r²SCAN+SOC run on Al1 Nb1 Pd14 (P4/mmm), neutral Pd-site vacancy (site 4 of 5), 32-atom supercell finished: density of states within about 0.4 eV of the Fermi level = 0.862 states/eV per atom
HSE06 run on F6 K1 Mn1 V1 (P312) finished: largest spin moment on one atom = 4.644 μB
r2SCAN run on N1 Ti4 (Cmmm), neutral interstitial N, 30-atom supercell finished: density of states within about 0.4 eV of the Fermi level = 0.724 states/eV per atom
HSE06 run on As1 Hg2 K2 Sb1(11-20) surface (P3m1), 7.0 Å thick finished: calculated band gap = 0.9 eV
r²SCAN-L run on S4 Sn1 Y5 (I4/m) (remark: doubtful: it includes the strain energy of another functional's geometry) finished: formation energy = -1.9 eV per atom
PBEsol run on Ag3 Pd13 (Amm2), Au at the Pd position (site 5 of 7), site fraction 1/26 finished: substitution energy = -0.2 eV
r2SCAN run on N2 Ta1 Y1 (R-3m) finished: density of states within about 0.4 eV of the Fermi level = 0.322 states/eV per atom
HSE06 run on F6 Mn1 Sr1(11-20) surface (R-3m), 10.7 Å thick finished: calculated band gap = 5.0 eV
PBEsol run on Ag2 Ba1 Se3 Sn1 Te1 (P1) finished: calculated widest gap near the Fermi level = 0.212 eV, calculated gap between filled and empty levels = 0.197 eV
optB88-vdW run on Ca3 Ga3 Ge2 Pd1 (P31m), Sn at the Ge position, site fraction 1/6 finished: density of states within about 0.4 eV of the Fermi level = 0.359 states/eV per atom
HSE06+D3(BJ) run on tungstenite (WS2) (P63/mmc), Zn at the W position, site fraction 1/8 (remark: doubtful) finished: net spin moment of the cell = 2 μB
PBEsol+DMFT run on Co4 Pd1(10-11) surface (R-3m), 4.4 Å thick finished: largest lasting moment of a d shell in the paramagnet = 1.632 μB, largest instantaneous moment of a d shell = 1.888 μB, mass enhancement of the quasiparticles = 4.134